First-principles data

- α-cristobalite SiO2(101) with single silanols (one OH per surface Si) at 4.9 per nm², reaction O-H* + Mn(EtCp)2 → O-Mn(EtCp)* + EtCpH (first ligand exchange), surface supercell of 1.63 nm²: r2SCAN+rVV10 (remark: this method missed its lab check on barriers; a higher saddle may lie on the way; a spin crossing wasn't calculated) transition-state energy relative to the adsorbed state 0.67 eV, reverse activation energy from the adsorbed products 0.68 eV, overall kinetic barrier for reaction and desorption (largest cumulative climb between any state and a later one) 1.12 eV